According to RPBE on rescaled r²SCAN geometries, the substitutional Cu-S pair (both on Mo sites) in molybdenum [Im-3m] (cell with 108 lattice sites, actual separation 4.59 Å, nominal site separation 4.46 Å, 2 mutual host neighbours) (remark: the same calculation in r2SCAN missed its lab check on indium's pairs in Cu and Ag; may not be converged with the k-mesh) has a binding energy (positive for attraction) of -0.014 eV.
At the RPBE on rescaled r²SCAN geometries level, the H_i-O_i defect pair in cobalt [Fm-3m] (supercell: 108 sites, separation: 4.31 Å, shared host neighbors: none, Co neighbors: 6 for H, 6 for O) (remark: not checked against measurements) shows a binding energy (positive for attraction) of -0.007 eV.
According to r²SCAN+rVV10, Ta adatom on freestanding 1H-MoS2 (monolayer, ε = 6% biaxial tension) with one S vacancy on each side, nearest to each other (remark: this method missed its lab check) has an adsorption energy at the most stable site, relative to the isolated atom (positive = bound) of 8.11 eV, an energy at the penetration transition state, referenced to the free atom of -6.80 eV, a relative energy of the deepest site (zero: Ta atom in its bulk) of 0.19 eV, a relative energy of the pass-through transition state (zero: Ta atom in its bulk) of 1.50 eV, a relative energy of the deepest site (zero: adatom on pristine sheet) of -1.75 eV and a saddle-point energy for permeation through the sheet, relative to an adatom on the pristine sheet of -0.44 eV.
At the PBEsol on rescaled r²SCAN geometries level, the H_i-N_i defect pair in iridium [Fm-3m] (supercell: 108 sites, separation: 4.12 Å, shared host neighbors: none, Ir neighbors: 6 for H, 4 for N) (remark: not checked against measurements) shows a binding energy (positive for attraction) of 0.014 eV.
According to r²SCAN, the substitutional Ta-P pair (both on Cu sites) in copper [Fm-3m] (cell with 108 lattice sites, actual separation 3.59 Å, nominal site separation 3.57 Å, 4 mutual host neighbours) (remark: this method missed its lab check on indium's pairs in Cu and Ag) has a binding energy (positive for attraction) of -0.154 eV.
According to RPBE on r²SCAN+rVV10 geometries, a single Sr atom on free-standing monolayer 1H-MoS2 doped with O at both S sites of one column (remark: the same calculation in r2SCAN+rVV10 missed its lab check; may not be converged) has an adsorption energy at the most stable site, relative to the isolated atom (positive = bound) of 1.26 eV, an energy at the penetration transition state, referenced to the free atom of 6.06 eV, a relative energy of the deepest site (zero: adatom on pristine sheet) of -0.56 eV and a saddle-point energy for permeation through the sheet, relative to an adatom on the pristine sheet of 6.76 eV.
At the RPBE on r²SCAN+rVV10 geometries level, lone zirconium atom on a free-standing one-layer InSe membrane with one missing Se atom in the top face (remark: the same calculation in r2SCAN+rVV10 missed its lab check) shows an adsorption energy at the most stable site, relative to the isolated atom (positive = bound) of 4.93 eV, an energy at the penetration transition state, referenced to the free atom of -3.28 eV, a relative energy of the deepest site (zero: adatom on pristine sheet) of -3.20 eV and a saddle-point energy for permeation through the sheet, relative to an adatom on the pristine sheet of -1.55 eV.
According to RPBE on rescaled r²SCAN geometries, the Al_Ru + B_i defect complex in ruthenium metal [P63/mmc] (supercell of 96 sites, pair distance 2.10 Å, 2 shared host neighbours, B with 5 neighbouring Ru) (remark: not checked against measurements; the interaction reaches far, so further shells and periodic images may matter; may not be converged with the k-mesh) has a binding energy (positive for attraction) of -0.073 eV.
According to RPBE on r²SCAN+rVV10 geometries, one V atom on free-standing monolayer 1H-MoS2 with Nb in place of one Mo (remark: the same calculation in r2SCAN+rVV10 missed its lab check) has an adsorption energy at the most stable site, relative to the isolated atom (positive = bound) of 3.26 eV, an energy at the penetration transition state, referenced to the free atom of 0.26 eV, a relative energy of the deepest site (zero: adatom on pristine sheet) of -1.24 eV and a saddle-point energy for permeation through the sheet, relative to an adatom on the pristine sheet of 2.28 eV.